DFT results

SrSeO4 (space group Cmcm) | HSE06 | a-axis lattice constant 7.535 angstrom | lattice parameter b 6.739 angstrom | c 7.582 angstrom | mass per unit volume 3.978 g/cc | mean nearest-neighbour distance 1.783 angstrom | smallest interatomic separation 1.636 angstrom; vs experimental value: SrSeO4 (P21/c): density = 4.25 g/cm³